Computed values

Q: What does r2SCAN give for NiPrSb2 [P4/nmm, tetragonal]?
A: The average Bader volume of Pr is 21.3 Å3, the average Bader volume of Ni is 14.6 Å3 and the average Bader volume of Sb is 30.0 Å3.

Task: estimate the r2SCAN result for K2B12F12 [C2/c, monoclinic].
Answer: average Bader volume of K 20.8 Å3, average Bader volume of B 5.7 Å3 and average Bader volume of F 17.1 Å3

Task: estimate the r2SCAN result for Zn2Ag2La3Si4 [Immm, orthorhombic].
Answer: average Bader volume of La 22.6 Å3, average Bader volume of Ag 23.5 Å3, average Bader volume of Zn 15.6 Å3 and average Bader volume of Si 22.1 Å3

Task: estimate the r2SCAN result for GaNbTi3 [P21/m, monoclinic].
Answer: average Bader volume of Ti 13.4 Å3, average Bader volume of Nb 23.1 Å3 and average Bader volume of Ga 21.1 Å3

Task: estimate the r2SCAN result for TiMn2Na2S6 [C2/m, monoclinic].
Answer: average Bader volume of Na 9.3 Å3, average Bader volume of Mn 10.2 Å3, average Bader volume of Ti 8.8 Å3 and average Bader volume of S 28.4 Å3

Q: What does r²SCAN+rVV10 give for GaSr4P4 [P42/nmc, tetragonal]?
A: The average Bader volume of Sr is 20.0 Å3, the average Bader volume of Ga is 13.7 Å3 and the average Bader volume of P is 37.4 Å3.

Q: What does r²SCAN+rVV10 give for BiAgYb [P63mc, hexagonal]?
A: The average Bader volume of Yb is 18.2 Å3, the average Bader volume of Ag is 23.7 Å3 and the average Bader volume of Bi is 34.4 Å3.

Task: estimate the r2SCAN result for ScY3Sr3S8 [R-3m, rhombohedral].
Answer: average Bader volume of Sr 18.7 Å3, average Bader volume of Y 15.1 Å3, average Bader volume of Sc 10.7 Å3 and average Bader volume of S 32.1 Å3

Q: What does r²SCAN+rVV10 give for PdCs2Br2F4 [I4/mmm, tetragonal]?
A: The average Bader volume of Cs is 34.2 Å3, the average Bader volume of Pd is 11.6 Å3, the average Bader volume of Br is 31.8 Å3 and the average Bader volume of F is 15.2 Å3.

Q: What does r²SCAN+rVV10 give for Cs2CeI6 [Fm-3m]?
A: The average Bader volume of Cs is 42.0 Å3, the average Bader volume of Ce is 19.9 Å3 and the average Bader volume of I is 51.4 Å3.

Q: What does r2SCAN give for AuAg2Pd [I4/mmm, tetragonal]?
A: The average Bader volume of Pd is 16.5 Å3, the average Bader volume of Ag is 15.6 Å3 and the average Bader volume of Au is 18.9 Å3.

Task: estimate the r²SCAN+rVV10 result for OsRb2I2Br4 [Fmmm, orthorhombic].
Answer: average Bader volume of Rb 28.7 Å3, average Bader volume of Os 16.2 Å3, average Bader volume of I 43.5 Å3 and average Bader volume of Br 35.9 Å3

Task: estimate the r2SCAN result for CaY2Al9 [R-3m].
Answer: average Bader volume of Ca 14.8 Å3, average Bader volume of Y 17.3 Å3 and average Bader volume of Al 20.9 Å3

Q: What does r2SCAN give for Fe7PtN2 [Fm-3m]?
A: The average Bader volume of Fe is 10.7 Å3, the average Bader volume of Pt is 19.9 Å3 and the average Bader volume of N is 8.4 Å3.

Task: estimate the r²SCAN+rVV10 result for Pd2La3Sb4 [C2/m, monoclinic].
Answer: average Bader volume of La 23.8 Å3, average Bader volume of Pd 20.7 Å3 and average Bader volume of Sb 32.0 Å3

Q: What does r2SCAN give for Ru2MnHf [P4/mmm, tetragonal]?
A: The average Bader volume of Hf is 12.0 Å3, the average Bader volume of Mn is 11.3 Å3 and the average Bader volume of Ru is 18.8 Å3.

Q: What does r2SCAN give for Pd8Ti2Ge [Immm, orthorhombic]?
A: The average Bader volume of Ti is 9.7 Å3, the average Bader volume of Pd is 17.1 Å3 and the average Bader volume of Ge is 12.2 Å3.

Q: What does r2SCAN give for AmGd6O12 [R-3, rhombohedral]?
A: The average Bader volume of Gd is 14.7 Å3, the average Bader volume of Am is 14.1 Å3 and the average Bader volume of O is 14.5 Å3.

Q: What does r2SCAN give for NdNi9Si2 [I41/amd]?
A: The average Bader volume of Nd is 17.3 Å3, the average Bader volume of Ni is 11.8 Å3 and the average Bader volume of Si is 10.9 Å3.

Q: What does r²SCAN+rVV10 give for C30H28O4S4 [P-1, triclinic]?
A: The average Bader volume of C is 10.1 Å3, the average Bader volume of H is 6.6 Å3, the average Bader volume of O is 13.8 Å3 and the average Bader volume of S is 24.2 Å3.

Task: estimate the r²SCAN+rVV10 result for FeCoSe2 [P-4m2, tetragonal].
Answer: average Bader volume of Co 12.9 Å3, average Bader volume of Fe 12.1 Å3 and average Bader volume of Se 28.0 Å3

Task: estimate the r²SCAN+rVV10 result for Ba2TeSe [R3m].
Answer: average Bader volume of Ba 29.7 Å3, average Bader volume of Te 52.8 Å3 and average Bader volume of Se 45.7 Å3

Q: What does r2SCAN give for Zn4Au3Mn [I4/mmm, tetragonal]?
A: The average Bader volume of Mn is 12.4 Å3, the average Bader volume of Au is 20.6 Å3 and the average Bader volume of Zn is 12.2 Å3.

Task: estimate the r2SCAN result for r-Al2Ti.
Answer: average Bader volume of Ti 12.4 Å3 and average Bader volume of Al 17.3 Å3

Task: estimate the r2SCAN result for Al4CoSc2Si2 [I4/mmm, tetragonal].
Answer: average Bader volume of Sc 11.8 Å3, average Bader volume of Co 31.8 Å3, average Bader volume of Al 7.9 Å3 and average Bader volume of Si 30.4 Å3

Task: estimate the r2SCAN result for ErZnSn2 [P4/nmm].
Answer: average Bader volume of Er 17.2 Å3, average Bader volume of Zn 17.4 Å3 and average Bader volume of Sn 28.1 Å3

Q: What does r2SCAN give for MnFe2Si [P4/mmm, tetragonal]?
A: The average Bader volume of Fe is 11.1 Å3, the average Bader volume of Mn is 10.6 Å3 and the average Bader volume of Si is 13.7 Å3.

Task: estimate the r²SCAN+U+rVV10 result for MnNa3Br6 [C2/c, monoclinic].
Answer: average Bader volume of Na 9.6 Å3, average Bader volume of Mn 10.9 Å3 and average Bader volume of Br 40.0 Å3

Q: What does r2SCAN give for GaSc3CN [P-3m1, trigonal]?
A: The average Bader volume of Sc is 10.2 Å3, the average Bader volume of Ga is 28.4 Å3, the average Bader volume of C is 16.6 Å3 and the average Bader volume of N is 14.7 Å3.

Q: What does r²SCAN+U give for Cr3In2O8 [C2/m, monoclinic]?
A: The average Bader volume of In is 12.7 Å3, the average Bader volume of Cr is 7.3 Å3 and the average Bader volume of O is 12.2 Å3.

Task: estimate the r2SCAN result for Pd3Zr3Mg2 [P63/mcm, hexagonal].
Answer: average Bader volume of Mg 5.9 Å3, average Bader volume of Zr 17.1 Å3 and average Bader volume of Pd 29.1 Å3

Task: estimate the r2SCAN result for FeSc2GeSi [C2/m, monoclinic].
Answer: average Bader volume of Sc 11.8 Å3, average Bader volume of Fe 15.7 Å3, average Bader volume of Ge 20.5 Å3 and average Bader volume of Si 25.7 Å3